Within G₀W₀@r²SCAN + r²SCAN relaxation energies, the point defect Ru_{i} in ordered AlSb0.125As0.875 in F-43m, #216 (an ordered alloy) (remark: a lower state may be missing; less sure for a partly filled d or f shell; not converged with the cell's size; not checked against measurements) is found to have a (+2/+1) CTL above the VBM of 0.59 eV.
Within r²SCAN+rVV10, Ca+W co-substituted HfO2 with the tetragonal P42/nmc structure (cation-site fractions: 6.25% Ca, 6.25% W) (stress-free, one quasi-random Hf28Ca2W2O64 cell) (remark: this method missed its lab check; the tetragonal cell is distorted, and is tetragonal only on average; linear only in small fields; functionals disagree widely) is found to have a mean strain-clamped static permittivity, electronic plus ionic of 46.0, a minimum principal value of the static relative permittivity tensor at fixed strain of 20.9, an intermediate principal value of the clamped static dielectric tensor of 46.7 and a highest principal static relative permittivity at constant strain of 70.6.
Within r2SCAN, interstitial O near the interface of amorphous HfO2 on amorphous InGaZnO4 (1.1 Å into the amorphous HfO2 from interface 2, bonded to 1 Hf + 1 O + 1 Zn at charge +2, bonded to 3 Hf at charge -2) (remark: one site in one model; the glass itself may hold the carrier; the same calculation in HSE06 missed its lab check) is found to have a (0/-2) charge transition level above the VBM of amorphous InGaZnO4 of 1.44 eV.
Within DD-PBE0 on HSE06 geometries, the O_{N}–O_{N} pair in w-aluminum nitride (charge -1, spin 1/2, about C1 symmetry, nucleus: Al with 4 N at 1.85 to 1.90 Å, 5.32 Å from the atom with the most spin) (remark: this charge is never the stable one) is found to have a ²⁷Al nuclear quadrupole coupling constant (NQCC) of -3.22 MHz and a Voronoi spin population of the atom of 0.009 electrons.
An O atom (bonded to 3 In and 1 Ga; 3.66 Å from the defect) at an O vacancy (charge +2; the missing O was bonded to 4 In; nearest metals In at 2.4 Å, In at 2.4 Å, In at 2.6 Å, In at 2.7 Å and Ga at 3.3 Å) in amorphous phase of In-Ga-Zn-O with 3:2:1 cation stoichiometry was studied in r2SCAN (remark: not checked against measurements; a learned potential made the glass; includes a lasting rearrangement of the glass; without the cell's charged background, about 0.2 eV higher per unit of positive charge; with the core hole its sign may differ), where its initial-state contribution to the O 1s binding energy shift from the average over O atoms in the defect-free film equals -0.62 eV and its initial-state contribution to the O 1s binding energy shift, referenced to the same atom with no defect present equals 0.08 eV.
Within LAK on r²SCAN geometries, an O atom (bonded to 4 Zn; 4.00 Å from the defect) at interstitial H (charge +1; as a hydroxyl; nearest metals Zn at 2.3 Å, Zn at 2.4 Å, In at 2.7 Å, Zn at 2.9 Å and Zn at 3.2 Å) in amorphous indium zinc oxide with an atomic In:Zn ratio of 1:3 (remark: such values missed their lab check; a learned potential made the glass; includes a lasting rearrangement of the glass) is found to have an electric quadrupole coupling constant C_Q of the O-17 nucleus of -1.61 MHz.
Within TASK on r²SCAN geometries, cubic BN (F-43m) with Mg on 1.56% of the B sites (1.3×10²¹ cm⁻³) (periodic array of neutral dopants, at the undoped r2SCAN lattice, no spin-orbit coupling) (remark: not checked against measurements; its carriers are neither clearly free nor bound; the valence band edge is ill-defined) is found to have a computed average minority-spin in-gap impurity band energy relative to the VBM of 0.14 eV, a computed bottom of the in-gap minority-spin impurity band, measured from the valence band maximum of 0.04 eV, a computed upper limit of the minority-spin band of impurity gap states above the valence-band maximum (VBM) of 0.26 eV, an in-gap impurity band (IB) occupancy for minority spin of 52 %, a degree of localisation on Mg of the minority-spin impurity band in the gap of 4 % and a contribution of the atoms neighboring Mg to the minority-spin in-gap impurity band of 37 %.
A recoiling O atom in InGaZnO4 (layered, Ga/Zn-ordered structure, axes b < a < c, bonded to 1 Ga and 3 In, 182-atom cell at 0 K, kicked about 3° off [010], 43° from pointing at a bonded neighbour, on a line that passes 0.2 Å from the O atom 3.3 Å ahead, one trajectory after a recoil of 15.7 eV) was studied in r²SCAN molecular dynamics, where its number of surviving Ga vacancies equals 0.00, its number of surviving In vacancies equals 0.00, its number of surviving O vacancies equals 1, its number of surviving Zn vacancies equals 0.00, its number of displaced atoms remaining (interstitial, off-site or antisite) equals 2 and its number of same-species replacements equals 0.00.
Within r2SCAN, an O atom (bonded to 2 In and 2 Ga; to 1 In and 2 Ga without the defect; 2.71 Å from the defect) at interstitial H (charge -1; as H on metal; nearest metals In at 1.8 Å, In at 1.8 Å, Ga at 3.0 Å, Ga at 3.1 Å and In at 3.3 Å) in amorphous indium gallium oxide with an atomic In:Ga ratio of 2:1 (remark: not checked against measurements; a learned potential made the glass; usually not the lowest form at this charge; without the cell's charged background, about 0.2 eV higher per unit of positive charge; with the core hole its sign may differ) is found to have an initial-state contribution to the O 1s binding energy shift from the average over O atoms in the defect-free film of -0.15 eV and an initial-state contribution to the O 1s binding energy shift, referenced to the same atom with no defect present of -0.07 eV.
Within transition-state theory on HSE06-D3(BJ)//r²SCAN+rVV10, the reaction O-Mo(NtBu)2(NMe2)* + H2O → O-Mo(NtBu)(NHtBu)(NMe2)(OH)* (addition across a double bond; following O-H* + Mo(NtBu)2(NMe2)2 → O-Mo(NtBu)2(NMe2)* + HNMe2; the grafted Mo is bonded to one O of the surface) on OH-terminated α-cristobalite SiO2(101), 4.9 single SiOH/nm² (1.63 nm² cell) (remark: not checked against measurements) is found to have a lg(r/s⁻¹) per free surface site, gas → TS, 1 Torr, 100 °C of 1.8, a lg(r/s⁻¹) per free surface site, gas → TS, 1 Torr, 200 °C of 1.8, a lg(r/s⁻¹) per free surface site, gas → TS, 1 Torr, 300 °C of 1.8, a lg(r/s⁻¹) per free surface site, gas → TS, 1 Torr, 400 °C of 1.8, a log10 of the rate constant in s⁻¹ from the adsorbed state at 100 °C of 4.1 and a log10 of the rate constant in s⁻¹ from the adsorbed state at 200 °C of 5.9.
An O atom (bonded to 2 Ga and 2 Zn at 1.88 to 2.13 Å) in amorphous phase of In-Ga-Zn-O with 1:3:6 cation stoichiometry (defect-free, quenched sample 6) was studied in r2SCAN (remark: such values missed their lab check; a learned potential made the glass), where its electric quadrupole coupling constant C_Q of the O-17 nucleus equals -4.02 MHz and its EFG asymmetry parameter η equals 0.27.
Within PBEsol on HSE06 geometries, the Zn_{Ga}–S_{O} pair in beta-gallium(III) oxide in C2/m, #12 (charge 0, spin 1/2, on the Ga site with 4 O at a mean 1.84 Å and the O site with 3 Ga at a mean 1.91 Å, about Cs symmetry, nucleus: Ga with 5 O at 1.94 to 2.12 Å and 1 S at 2.32 Å, 2.32 Å from the atom with the most spin, mean of 2 alike) (remark: this charge is never the stable one; the isotropic part lacks core polarization) is found to have a ⁶⁹Ga isotropic hyperfine coupling of -45.5 MHz and a b(⁶⁹Ga) (axial hf term, A∥ = a + 2b) of -0.54 MHz.